DFT results

## Pd3Ag in Pm-3m, (111) surface, 9.0 Å film
GGA-PBEsol results
density of states within about 0.2 eV of the Fermi level: 1.234 states/eV per atom

## Ru2TbP2 in #139
PBEsol+U+SOC results
density of states within about 0.2 eV of the Fermi level: 0.390 states/eV per atom
largest spin moment on one atom: 5.876 μB
largest orbital moment on one atom, in size: 1.329 μB

## Ga6PdRu5 in #71, (001) face, 19.1 Å thin film
vdW-DF3-opt1 results
density of states within about 0.2 eV of the Fermi level: 0.765 states/eV per atom

## NiIr2 in #139, (001) face, 21.6 Å thin film
WC results
density of states within about 0.2 eV of the Fermi level: 1.387 states/eV per atom

## CrW3 in #225
DFT-LDA results
density of states within about 0.2 eV of the Fermi level: 0.540 states/eV per atom
mean Fermi velocity: 4.281 10⁵ m/s

## MnNb8 in #139, (100) face, 19.3 Å thin film
optB88-vdW results
density of states within about 0.2 eV of the Fermi level: 1.076 states/eV per atom

## PtLa3Te2 in #139, (100) face, 4.5 Å thin film
r²SCAN results
remark: doubtful
density of states within about 0.2 eV of the Fermi level: 1.265 states/eV per atom

## GaNi2La in #166, (11-20) face, 12.4 Å thin film
DFT-LDA results
density of states within about 0.2 eV of the Fermi level: 0.732 states/eV per atom

## NiCu4Al5 in P4/mmm, (101) surface, 8.7 Å film
r2SCAN+rVV10 results
remark: doubtful
density of states within about 0.2 eV of the Fermi level: 0.263 states/eV per atom

## Ga2Mn2Si, (0001) slab, slab thickness of about 10 Å, surface indexed in the ordered cell
vdW-DF-cx results
density of states within about 0.2 eV of the Fermi level: 0.580 states/eV per atom
spin polarisation near the Fermi level: 8.16 %
largest spin moment on one atom: 2.723 μB

## TaNb2W8 in C2/m, (100) surface, 7.8 Å film
GGA-PBEsol results
density of states within about 0.2 eV of the Fermi level: 0.947 states/eV per atom

## WTa4, (100) slab, ~7 Å thick ({210} of the parent cubic lattice), outermost Ta replaced by Mo
HISS results
density of states within about 0.2 eV of the Fermi level: 0.601 states/eV per atom